First-principles data

Within DFT-r2SCAN, RuIrCo in P3m1, No. 156 (remark: doubtful: it includes the strain energy of another functional's geometry) is found to have a formation energy of 0.11 eV per atom.

Within PET-OMAD-S (machine-learned potential), Sc₂InN₃ in C2/m, No. 12 is found to have a formation energy of -1.31 eV per atom.

Within DFT-PBE, HfTi₃Si₄ in Pm, No. 6 (remark: doubtful: it includes the strain energy of another functional's geometry) is found to have a formation energy of -0.76 eV per atom.

B₂NP in P3m1, No. 156 was studied in PET-OMat-S (machine-learned potential), where its formation energy equals -0.28 eV per atom.

Within PBE+D3(BJ), LiInNF in R3m, No. 160 is found to have a formation energy of -1.15 eV per atom.

Within DFT (LDA), Li₆SbBi in P-6m2, No. 187 (remark: doubtful: it includes the strain energy of another functional's geometry) is found to have a formation energy of -0.62 eV per atom.

Within DFT (LDA), Sn₃P₂ in Pn-3m, No. 224 is found to have a formation energy of 0.36 eV per atom.

Within vdW-DF-cx, MoNbSe₄ in P-6m2, No. 187 (remark: doubtful: it includes the strain energy of another functional's geometry) is found to have a formation energy of -0.78 eV per atom.

Within DFT (LDA), Mg2ZrTiO6 in Pmm2 (remark: doubtful: it includes the strain energy of another functional's geometry) is found to have a formation energy of -3.12 eV per atom.

Within DFT-PBEsol, CsInCl₃ in P6₃/mmc, No. 194 (remark: doubtful: it includes the strain energy of another functional's geometry) is found to have a formation energy of -1.35 eV per atom.

Within PW91, CdHgTe₂ in R3m, No. 160 is found to have a formation energy of -0.32 eV per atom.

Ga₂TeSe in P-6m2, No. 187 (5% unlike-species pairs, P-6m2 ordering) was studied in PET-OMat-S (machine-learned potential) (remark: doubtful: it includes the strain energy of another functional's geometry), where its formation energy equals -0.44 eV per atom.